| Formula | Space group | System | Functional | Result |
|---|---|---|---|---|
| cubic CaMn3O12Zr4 | Im-3 | - | DFT-r2SCAN | largest spin moment on one atom 4.520 μB |
| orthorhombic N2O3Zr3 | Cmcm | +1% uniaxial strain along [001], other dimensions held | DFT-PBEsol | mean distance to the nearest neighbour 2.100 Å; shortest distance from Zr to its first shell of neighbours 2.079 Å; longest distance from Zr to its first shell of neighbours 2.329 Å |